DFT results

compound	symmetry	theory	absorption of a small sphere in water (400 to 700 nm) [μm²/μm³]	absorption of a small sphere in water (700 to 1350 nm) [μm²/μm³]
PtAl3	P21/m	DFT-r2SCAN	13	4.2
SnSbAs	Imm2	r2SCAN+rVV10	7.6	2.3
tetragonal Mg5Ge3	#140	DFT-r2SCAN	8.3	4.9
hexagonal Ca3AgGa3Ge2	#189	DFT-r2SCAN	14	3.8
tetragonal ScMgSn2	#139	DFT-r2SCAN	9.8	4.7
tetragonal Er2Mg3Ru	#123	DFT-r2SCAN	17	3.9
monoclinic AuAlSe2	#11	r2SCAN+rVV10	8.2	10
orthorhombic La2Rh3Ga5	#72	DFT-r2SCAN	17	5.8
tetragonal Zr3Si	#139	DFT-r2SCAN	14	4.6
Cs4KZn3F12	Im-3m	DFT-r2SCAN	4.3	1.2
SrY3Ir8	R3m	DFT-r2SCAN	12	2.6
CuAs	P63/mmc	DFT-r2SCAN	13	1.9
tetragonal YRhGa6	#123	DFT-r2SCAN	13	5.0
triclinic ordered Ga0.5Al0.5	#2	DFT-r2SCAN	1.7	0.64
MnCuGa	P63/mmc	DFT-r2SCAN	12	5.4
monoclinic Sc2CoP	#11	DFT-r2SCAN	19	4.3